When a Fe adatom on Rh(100) is calculated with DFT-PBEsol (remark: the same calculation in r2SCAN+rVV10 missed its lab check on metal adatoms), the E_ads (vs. isolated atom, negative = bound) is -5.314 eV. We ran DFT (r2SCAN) on a Zn atom (bonded to 4 O at 1.92 to 2.22 Å) in amorphous indium zinc oxide with an atomic In:Zn ratio of 5:1 (quenched, defect-free, sample ID 5) (remark: such values missed their lab check; a learned potential made the glass) and found that its QCC C_Q for Zn-67 is 27.6 MHz and its η (EFG) is 0.51. When a Cd atom occupying a Sr lattice site (CdSr) in cubic strontium titanate is calculated with DD-RSH-CAM (remark: the carriers may be the host's own; a charge may not be stable), the (0/2+) CTL above the VBM is 1.31 eV and the (0/2+) CTL below the CBM is 2.96 eV. We ran PBEsol on HSE06 geometries on the Ga–Ga complex (GaSi–GaSi) in low quartz (silica) (charge -1, spin 1/2, about C1 symmetry, nucleus: Ga with 4 O at 1.77 to 1.92 Å, part of the defect, 1.92 Å from the atom with the most spin) and found that its ⁶⁹Ga nuclear quadrupole coupling eQV_zz/h is 33.4 MHz and its net unpaired spin inside the atomic Voronoi polyhedron is -0.007 electrons.